First-principles data

r2SCAN run on antiperovskite La3AlN (space group Pm-3m, No. 221), at the lattice parameters of La3InN finished: electronic density of states near the Fermi level (within about 0.2 eV) = 0.441 states/eV per atom
PBEsol run on HfTiSi (space group F-43m) finished: electronic density of states near the Fermi level (within about 0.2 eV) = 1.347 states/eV per atom, average Fermi velocity = 2.811 10⁵ m/s, spin polarization around the Fermi energy = 32.20 %, largest local spin magnetic moment μ_spin = 1.309 μB
LDA run on CoCuAl3 (space group P3m1, No. 156) finished: electronic density of states near the Fermi level (within about 0.2 eV) = 0.267 states/eV per atom
PBEsol run on rock-salt ZrC (space group Fm-3m, No. 225), +2.25% (001) biaxial strain finished: electronic density of states near the Fermi level (within about 0.2 eV) = 0.153 states/eV per atom, average Fermi velocity = 5.438 10⁵ m/s, intraband plasma frequency ω_p (isotropic average) = 3.206 eV, ħω_p,ab = 3.233 eV, c-axis unscreened plasma energy = 3.151 eV, directionally averaged resistivity–mean free path product = 30.18 10⁻¹⁶ Ω m²
r2SCAN run on TiNb2Al (space group P4/mmm, No. 123) finished: electronic density of states near the Fermi level (within about 0.2 eV) = 1.040 states/eV per atom, average Fermi velocity = 2.723 10⁵ m/s, C11 = 164.7 GPa, C12 = 168.5 GPa, C13 = 107.6 GPa, C33 = 241.2 GPa
WC run on RhCuAl2 (space group Fm-3m, No. 225) finished: electronic density of states near the Fermi level (within about 0.2 eV) = 0.350 states/eV per atom, average Fermi velocity = 8.539 10⁵ m/s
PBEsol run on VB (space group Cmcm, No. 63), at the lattice parameters of NiB finished: electronic density of states near the Fermi level (within about 0.2 eV) = 0.245 states/eV per atom, average Fermi velocity = 3.929 10⁵ m/s, intraband plasma frequency ω_p (isotropic average) = 4.049 eV, directionally averaged resistivity–mean free path product = 14.16 10⁻¹⁶ Ω m²
PBEsol run on Pt5AlP (space group P4/mmm), on the lattice of Pt5InP finished: electronic density of states near the Fermi level (within about 0.2 eV) = 0.168 states/eV per atom
PBE run on TaW2MoC4 (space group Pmm2) finished: electronic density of states near the Fermi level (within about 0.2 eV) = 0.368 states/eV per atom
TPSS run on CaPd2As2 (space group I4/mmm) finished: electronic density of states near the Fermi level (within about 0.2 eV) = 0.374 states/eV per atom
PW91 run on NiTe (space group P63/mmc, No. 194), at the lattice parameters of PdTe finished: electronic density of states near the Fermi level (within about 0.2 eV) = 0.746 states/eV per atom, average Fermi velocity = 4.217 10⁵ m/s, largest local spin magnetic moment μ_spin = 0.000 μB
PBEsol run on YSi2 (space group R-3m, No. 166), at the lattice parameters of CaSi2 finished: electronic density of states near the Fermi level (within about 0.2 eV) = 0.441 states/eV per atom, average Fermi velocity = 5.462 10⁵ m/s, intraband plasma frequency ω_p (isotropic average) = 4.169 eV, c-axis unscreened plasma energy = 3.139 eV, directionally averaged resistivity–mean free path product = 16.68 10⁻¹⁶ Ω m², basal-plane ρλ = 14.08 10⁻¹⁶ Ω m²